With r2SCAN, we obtain for the 193Ir Mössbauer effect in Y3Mg3IrPtCu (space group #174) an Ir quadrupole splitting of 3.22 mm/s, an EFG Vzz (Ir) of 20.9 ×10²¹ V/m² and a η of the EFG at Ir of 0.00.
With r2SCAN, we obtain for LaFeSi (space group #129) a Néel point of 393 K, a mean-field critical temperature of 542 K, a Weiss temperature of -176 K, a spin-wave velocity vsw (maximum) of 100 km s⁻¹ and a slowest magnon speed of 35 km s⁻¹.
With r2SCAN+rVV10, we obtain for ZrBr (space group #166) a DOS-weighted average of E − EF over occupied Zr 4d states of -2.42 eV.
With r2SCAN + SOC, we obtain for TiFeNiSn (space group #216) an anisotropy constant K of -0.093 MJ/m³ and an anisotropy energy E_ani of -0.033 meV per magnetic atom.
With r2SCAN, we obtain for the 197Au Mössbauer effect in Ti6Mn5Au (space group #71) an Au quadrupole splitting of 0.17 mm/s, an EFG Vzz (Au) of 1.59 ×10²¹ V/m² and a η of the EFG at Au of 0.18.
Calculations on substitutional W on the Ta site (W_Ta) in BiTa7O19 (space group #188) (site 2c at 1/3 2/3 0, in the growth that favours it most) with r2SCAN with HSE06 band edges yield a defect formation energy with EF halfway between the VBM and CBM of -0.45 eV.
With r2SCAN+rVV10, we obtain for BaAgAuSb2 (space group #119) an EFG Vzz (Au) of -4.36 ×10²¹ V/m², a η of the EFG at Au of 0.00, an abs(CQ) for Au of 57.6 MHz and a highest nuclear quadrupole resonance frequency of gold of 28.8 MHz.
With r2SCAN, we obtain for a-Zr-Nb-Ti (35 at.% Nb and 27 at.% Ti, balance Zr) (remark: a learned potential made the glass; the density missed its lab check) a mean coordination by solid-angle shells of 12.537 and a mean bond length by solid-angle shells of 3.061 Å.
Calculations on tetragonal BaMoO4(001) with a tetragonal PdSe(001) overlayer with r2SCAN+rVV10 yield a work of separation of 0.47 J m⁻².
Calculations on substitutional N on the O site (N_O) in Ruddlesden-Popper Sr2HfO4 (space group #139) (site 4c at 0 0.5 0, in the growth that favours it most) with r2SCAN with HSE06 band edges (remark: further charges may be stable; The perfect crystal gains by a distortion that a defect or a carrier set off in another calculation, so it is probably unstable at 0 K, and these numbers are for the undistorted form) yield a defect formation energy with EF halfway between the VBM and CBM of 1.03 eV.
With r2SCAN+U+rVV10 shifted to the HSE06 gap, we obtain for ZnMn3O10 (space group #1) a real part of the refractive index at 589 nm with the electric field 56° off the a axis of 2.25 and a principal refractive index at 589 nm (27° from b) of 2.26.
Calculations on Ti10CoSnSb4 (space group #97) with r2SCAN + SOC yield an anisotropy constant K of -0.15 MJ/m³ and an anisotropy energy E_ani of -0.27 meV per magnetic atom.
Calculations on monolayer SnS2 on Pt(110) with r2SCAN+rVV10 (remark: the sheet didn't stay whole) yield a vacuum-level shift ΔE_vac upon sheet adsorption of -0.244 eV.
With r2SCAN, we obtain for Sc5IrAl4 (space group #123) an EFG Vzz (Ir) of -12.3 ×10²¹ V/m², a η of the EFG at Ir of 0.00, an abs(CQ) for Ir of 243 MHz and a highest nuclear quadrupole resonance frequency of iridium of 122 MHz.
With r2SCAN + SOC, we obtain for Zr2CoSi (space group #38) an anisotropy constant K of 0.049 MJ/m³ and an anisotropy energy E_ani of 0.022 meV per magnetic atom.
Calculations on Mn(CO3)(O2) (space group #1) with r2SCAN+U+rVV10 yield an electron effective mass at 20° from the b axis of 3.6 m_e, an effective electron mass at 8° to the [11−1] direction of 5.1 m_e and an electron effective mass m* along a direction tilted 23° from the reciprocal axis a* of 9.3 m_e.
Calculations on the 197Au Mössbauer spectrum of Cs2NaAu3(CN)6 (space group P63/mmc) with r2SCAN yield an Au quadrupole splitting of -9.62 mm/s, an EFG Vzz (Au) of -90.5 ×10²¹ V/m² and a η of the EFG at Au of 0.09.
With r2SCAN, we obtain for BaC4O4 (space group I4/mcm) (at 600 K) a frequency at which the normalised accumulated lattice thermal conductivity for 100 nm crystallites reaches 90% of 226 cm^-1.
Calculations on CrPS4 (space group C2/m) with r2SCAN + SOC yield an orbital moment of Cr with magnetisation in the [0.16 0.07 1] direction of -0.017 μB and an orbital moment of Cr with magnetisation in the [1 0.05 0.18] direction of -0.011 μB.
With HSE06, we obtain for LuPu2O6 (space group #71) a theoretical band gap of 0.82 eV.
With r2SCAN + SOC, we obtain for Mn2RuTe6 (space group #162) a m_orb(Mn) for M ∥ c of 0.059 μB, a m_orb(Ru) for M ∥ c of 0.087 μB, a m_orb(Te) for M ∥ c of 0.025 μB, a Ru orbital moment for magnetization along [1 −1 0] of 0.051 μB and a Te orbital moment for magnetization along [1 −1 0] of 0.026 μB.
Calculations on a vanadium-on-Y antisite defect in YVO4 (space group #141) with HSE06 yield a (+1/+2) charge transition level above the VBM of 0.98 eV, a (+1/+2) charge transition level below the CBM of 3.59 eV, a (0/+1) charge transition level above the VBM of 1.71 eV, a (0/+1) charge transition level below the CBM of 2.86 eV, a (-1/0) charge transition level above the VBM of 3.78 eV and a (-1/0) charge transition level below the CBM of 0.79 eV.
With r2SCAN+rVV10, we obtain for cubic YIr2(111) with a hexagonal LiPd(10-11) overlayer (remark: the work of separation missed its lab check) a contact potential difference of -0.27 eV.
With r2SCAN with HSE06 band edges, we obtain for Nb on Te's site in Na2Te2O5 (space group C2/c) (site 8f at 0.06 0.5 0.18) a (0/+1) charge transition level above the VBM of 2.04 eV and a (0/+1) charge transition level below the CBM of 2.05 eV.